First-principles data

FeIr2Al4 [P4/mmm] by BEEF-vdW → E_f -0.64 eV per atom
Al3Si5N9O [Pbcm] by HSE06 hybrid DFT → average volume per atom 10.2 Å³ per atom